{"compound": "La2O2Te", "space_group": "I4/mmm", "method": "HSE06", "calculated E_gap [eV]": 2.82}